DFT results

crystal & space group & method & result \\
\hline
cubic CuAl7 & Fm-3m & r²SCAN & plasma frequency 8.03 eV; rms Fermi velocity 10.7 ×10⁵ m/s; resistivity times mean free path 8.59 ×10⁻¹⁶ Ω m² \\
orthorhombic RhCu5Zn2 & Pbam & r²SCAN & plasma frequency 4.81 eV; rms Fermi velocity 6.12 ×10⁵ m/s; resistivity times mean free path 14.4 ×10⁻¹⁶ Ω m²; lowest plasma frequency 4.06 eV; highest plasma frequency 5.51 eV; resistivity times mean free path along best axis 10.8 ×10⁻¹⁶ Ω m² \\
monoclinic Ca2BiIrO6 & P21/c & r²SCAN & plasma frequency 1.54 eV; rms Fermi velocity 2.00 ×10⁵ m/s; resistivity times mean free path 44.2 ×10⁻¹⁶ Ω m²; lowest plasma frequency 1.38 eV; highest plasma frequency 1.73 eV; resistivity times mean free path along best axis 35.8 ×10⁻¹⁶ Ω m² \\
tetragonal ordered Ba3In0.5Al0.5 & I4/mmm & r²SCAN & plasma frequency 1.52 eV; rms Fermi velocity 2.67 ×10⁵ m/s; resistivity times mean free path 66.0 ×10⁻¹⁶ Ω m²; lowest plasma frequency 0.74 eV; highest plasma frequency 1.79 eV; resistivity times mean free path along best axis 50.3 ×10⁻¹⁶ Ω m² \\
trigonal MgZr2Pd3 & P-3m1 & r²SCAN & plasma frequency 3.62 eV; rms Fermi velocity 3.52 ×10⁵ m/s; resistivity times mean free path 14.3 ×10⁻¹⁶ Ω m²; lowest plasma frequency 3.55 eV; highest plasma frequency 3.77 eV; resistivity times mean free path along best axis 13.5 ×10⁻¹⁶ Ω m² \\
tetragonal Ti2FeAl & P4/mmm & r²SCAN & plasma frequency 3.46 eV; rms Fermi velocity 3.25 ×10⁵ m/s; resistivity times mean free path 14.8 ×10⁻¹⁶ Ω m²; lowest plasma frequency 2.56 eV; highest plasma frequency 3.83 eV; resistivity times mean free path along best axis 12.3 ×10⁻¹⁶ Ω m² \\
TiRh6Al5 & Cmmm & r²SCAN & plasma frequency 3.52 eV; rms Fermi velocity 4.09 ×10⁵ m/s; resistivity times mean free path 17.9 ×10⁻¹⁶ Ω m²; lowest plasma frequency 3.30 eV; highest plasma frequency 3.63 eV; resistivity times mean free path along best axis 16.2 ×10⁻¹⁶ Ω m² \\
tetragonal Zr2Nb2Rh & I4/mmm & r²SCAN & plasma frequency 4.59 eV; rms Fermi velocity 3.95 ×10⁵ m/s; resistivity times mean free path 9.96 ×10⁻¹⁶ Ω m²; lowest plasma frequency 3.02 eV; highest plasma frequency 5.20 eV; resistivity times mean free path along best axis 7.85 ×10⁻¹⁶ Ω m² \\
Sr2Pt3GaAl4 & P-4m2 & r²SCAN & plasma frequency 4.80 eV; rms Fermi velocity 5.97 ×10⁵ m/s; resistivity times mean free path 13.3 ×10⁻¹⁶ Ω m²; lowest plasma frequency 2.90 eV; highest plasma frequency 5.50 eV; resistivity times mean free path along best axis 10.1 ×10⁻¹⁶ Ω m² \\
cubic Sr3Co4Si4 & I-43m & r²SCAN & plasma frequency 1.81 eV; rms Fermi velocity 1.95 ×10⁵ m/s; resistivity times mean free path 32.3 ×10⁻¹⁶ Ω m² \\
Zr5Ge4 & P63/mcm & r²SCAN & plasma frequency 3.01 eV; rms Fermi velocity 3.92 ×10⁵ m/s; resistivity times mean free path 22.6 ×10⁻¹⁶ Ω m²; lowest plasma frequency 2.42 eV; highest plasma frequency 3.94 eV; resistivity times mean free path along best axis 14.7 ×10⁻¹⁶ Ω m² \\
monoclinic ZrNbTe4 & C2/m & r2SCAN+rVV10 & plasma frequency 3.36 eV; rms Fermi velocity 4.84 ×10⁵ m/s; resistivity times mean free path 22.1 ×10⁻¹⁶ Ω m²; lowest plasma frequency 1.55 eV; highest plasma frequency 4.05 eV; resistivity times mean free path along best axis 15.7 ×10⁻¹⁶ Ω m² \\
rhombohedral Y3Cu2Al7 & R-3m & r²SCAN & plasma frequency 3.77 eV; rms Fermi velocity 5.03 ×10⁵ m/s; resistivity times mean free path 18.9 ×10⁻¹⁶ Ω m²; lowest plasma frequency 3.38 eV; highest plasma frequency 3.95 eV; resistivity times mean free path along best axis 17.1 ×10⁻¹⁶ Ω m² \\
NiSbAs & Pmn21 & r²SCAN & plasma frequency 4.34 eV; rms Fermi velocity 5.56 ×10⁵ m/s; resistivity times mean free path 15.8 ×10⁻¹⁶ Ω m²; lowest plasma frequency 3.93 eV; highest plasma frequency 4.89 eV; resistivity times mean free path along best axis 13.6 ×10⁻¹⁶ Ω m² \\
rhombohedral SrRuRh2Ga4 & R-3m & r²SCAN & plasma frequency 3.57 eV; rms Fermi velocity 5.94 ×10⁵ m/s; resistivity times mean free path 25.6 ×10⁻¹⁶ Ω m²; lowest plasma frequency 1.05 eV; highest plasma frequency 4.31 eV; resistivity times mean free path along best axis 18.0 ×10⁻¹⁶ Ω m² \\
orthorhombic NbRhGe & Pnma & r²SCAN & plasma frequency 1.61 eV; rms Fermi velocity 2.80 ×10⁵ m/s; resistivity times mean free path 56.4 ×10⁻¹⁶ Ω m²; lowest plasma frequency 1.43 eV; highest plasma frequency 1.77 eV; resistivity times mean free path along best axis 48.1 ×10⁻¹⁶ Ω m² \\